{"formula": "hydroxylated anatase TiO2(001), with 4.7 terminal OH per nm²", "case": "recoil ejection of OH from the surface, one run with OH recoiling as a unit at an initial 5.724 eV along the outward normal, bound to the surface by 1 O–Ti bond, its O starting 0.75 Å below the uppermost atom, 1.28 nm² supercell at 0 K", "xc": "r2SCAN molecular dynamics", "largest displacement in the slab (as the OH comes clear) [Å]": 0.87}
{"formula": "4H-SiC", "sg": "P63mc", "case": "P on C's site next to interstitial O, 4H polytype, charge 0, spin 1/2, on the quasi-cubic site of C, about C1 symmetry, nucleus: Si with 1 O at 1.62 Å and 3 C at 1.85 to 1.89 Å, with the most spin", "xc": "DD-PBE0 on HSE06 geometries", "remark": "this charge is never the stable one; probably depends on the cell's size; sensitive to the k-mesh; the isotropic part lacks core polarization", "isotropic ²⁹Si hyperfine coupling a [MHz]": -102, "axial ²⁹Si hyperfine coupling b (A∥ = a + 2b) [MHz]": -14.4}
{"formula": "atomic F on the N-terminated ε-TaN(10-11) surface", "case": "most favorable site of the most weakly adsorbed atom at a surface coverage of 9.5 F atoms per nm² (8 per supercell), the rest left on the surface", "xc": "rev-vdW-DF2", "height of F above the clean surface's top atoms [Å]": 0.41, "distance from F to the nearest Ta [Å]": 2.12, "distance from F to the nearest N [Å]": 2.46, "distance from F to the nearest F [Å]": 2.47, "distance from F to the nearest other F of the layer [Å]": 2.47, "Bader charge of F [e]": -0.71}
{"formula": "RhF6* → RhF5* + F* on Si-terminated RhSi(011) (MnP type, b < a < c) with 7.6 Cl nm⁻² preadsorbed", "case": "slab cell with a surface area of 1.58 nm²", "xc": "RPBE//rev-vdW-DF2", "remark": "the layer rearranges into a higher form than its reference, and a lower one may exist", "energy of the transition state less that on the clean surface, both relative to the gas [eV]": 3.04}
{"formula": "a-InGaZnO (In:Ga:Zn = 3:2:1)", "case": "In atom (neighbours O at 2.05, 2.22, 2.24, 2.38 and 2.42 Å; H at 1.80 Å; nearest metal Zn at 2.86 Å; 1.8 Å from the defect) at interstitial H (charge -1; as H on metal; nearest metals In at 1.8 Å, Ga at 2.4 Å, Ga at 2.9 Å, In at 2.9 Å and Zn at 3.0 Å)", "xc": "LAK ΔSCF on r2SCAN geometries", "remark": "not checked against measurements; a learned potential made the glass; usually not the lowest form at this charge; without the cell's charged background, about 0.2 eV higher per unit of positive charge", "core-level In 3d binding-energy shift (relative to its element's mean in the defect-free film) [eV]": 0.07}
{"formula": "cubic diindium trioxide", "case": "(Mg_In–Ti_In) defect complex, charge state 0, on the In site with 6 O neighbors at 2.18 Å and the In site with 6 O neighbors at 2.13–2.23 Å", "xc": "r2SCAN", "remark": "such values missed their lab check, which had only other elements", "initial-state In 3d binding-energy shift from the perfect crystal (one atom 2.8 Å from the defect's centre) [eV]": -0.03, "initial-state In 3d binding-energy shift from the perfect crystal (one atom 4.3 Å from the defect's centre) [eV]": -0.15, "initial-state In 3d binding-energy shift from the perfect crystal (one atom 4.4 Å from the defect's centre) [eV]": -0.15, "initial-state In 3d binding-energy shift from the perfect crystal (one atom 4.9 Å from the defect's centre) [eV]": -0.16}
{"formula": "H at an interstitial site in amorphous In-Si-Zn oxide (In:Si:Zn = 3:1:2 at. ratio)", "case": "sample #1, 145 atoms", "xc": "HSE06", "remark": "a learned potential made the glass; not checked against measurements; the RPA puts such levels lower in energy", "transition level below conduction band (+1/-1, between each charge's most stable site, counting only the hydride at -1) [eV]": -0.99, "transition level below conduction band (+1/-1, between each charge's most stable site) [eV]": -0.75}
{"formula": "molybdenum", "sg": "Im-3m, cubic", "case": "Cr randomly substituted for Mo, defect-to-lattice-site ratio 6.0:100, initial spin moments aligned parallel", "xc": "PBEsol", "rough share of the projected density of states at the Fermi level (on Mo) [%]": 89, "rough share of the projected density of states at the Fermi level (on Cr) [%]": 11}